Simulation summary

According to r²SCAN+rVV10 with HSE06 band edges, an In(Mo) center in 2H-molybdenum diselenide (chemical potentials referenced to the elemental phases) (remark: not checked against measurements) has a formation energy with Fermi level in mid gap of 4.07 eV and a most stable charge with Fermi level in mid gap of -1 e.